DFT results

DD-RSH-CAM predicts that a Cl substitutional on Se (ClSe) in MgSe2Zn (P-4m2) (ordered phase of the alloy) (remark: a charge may not be stable; a further charge may be stable; this method missed its lab check) has a highest stable charge of 1 e and a lowest stable charge of -1 e.

RPBE on r²SCAN geometries gives one impact of a neutral 75 eV Ar atom on clean (110) surface of tungsten (incidence angle 0° from the normal, aiming point displaced 0.1 Å from the centre of the widest gap between the outermost atoms, closest approach of the incident line 1.57 Å to one topmost W and 1.73 Å to another, substrate temperature 0 K) (remark: not checked against measurements; an atom ended towards the impact's periodic image; a longer run might end differently; one trajectory, not a mean) a lasting energy change (of the relaxed slab and whatever left it, at rest, over the untouched slab and the free projectile) of 3.13 eV.

ωB97M-V//ωB97X-D3(BJ) gives the gas-phase ion-pair formation e⁻ + HfI(NMe2)3 → HfI(NMe2)2⁻ + NMe2⁺ (rearranged) + e⁻ (remark: not checked against measurements) a thermochemical threshold energy at 0 K of 9.52 eV.

harmonic transition-state theory on r²SCAN+rVV10//rev-vdW-DF2 predicts that the reaction SiClI* → SiI* + Cl* on Co/Si-terminated CoSi2(110) (remark: the same calculation in rev-vdW-DF2 missed its lab check on barriers; the barrier may be too low, as DFT didn't follow the whole path) has a log10 of the forward rate constant in s⁻¹ (200 °C) of 6.5, a log10 of the forward rate constant in s⁻¹ (300 °C) of 7.6, a log10 of the forward rate constant in s⁻¹ (400 °C) of 8.3 and a log10 of the backward rate constant in s⁻¹ (300 °C, per site at unit coverages) of 3.5.

PBEsol on HSE06 geometries gives the Al-Sn pair (AlSi–SnSi) in low quartz (O2Si) (charge 0, spin 1/2, about C1 symmetry, nucleus: Si with 4 O at 1.61 to 1.62 Å, 3.68 Å from the atom with the most spin) (remark: HSE06, which gave the structure, may spread the hole too far) a net spin on the atom (in its Voronoi cell) of -0.001 electrons.

r²SCAN on HSE06 geometries gives a W substitutional on Hf (WHf) in HfO4Zr (Pc) (polar orthorhombic phase, Hf and Zr in alternate (001) planes, charge -2, spin 1, about C1 symmetry, nucleus: O with 1 Hf at 2.03 Å, 2 Zr at 2.08 to 2.81 Å and 1 W at 2.10 Å, 2.1 Å from the atom with the most spin) (remark: this charge is never the stable one) a quadrupole coupling eQVzz/h of ¹⁷O of -2.41 MHz and a net spin on the atom (in its Voronoi cell) of 0.073 electrons.

DD-PBE0 on HSE06 geometries gives the Sc-Ti pair (ScAl–TiAl) in 2H-AlN (charge q = -1, electron spin 1, symmetry ≈ Cs) a net spin on all the Al atoms of 0.15 electrons, a net spin on all the N atoms of 0.23 electrons, a net spin on all the Sc atoms of 0.20 electrons and a net spin on all the Ti atoms of 1.42 electrons.

r²SCAN+rVV10 gives one HF molecule in Si-rich a-SiN:H with 13 at.% H (Si52N56H16 model) (most favorable site in one cell, center to nearest glass atom 2.36 Å before insertion, shortest contact after insertion 1.64 Å for H–N, no thermal motion) (remark: the glass is a bond-switching model; for the intact gas, which may also react with the glass) a Bader charge of the molecule of -0.09 e, a bond length in the molecule of 0.980 Å, a largest displacement of an atom of the glass of 0.14 Å and a strain energy of the glass of 0.08 eV.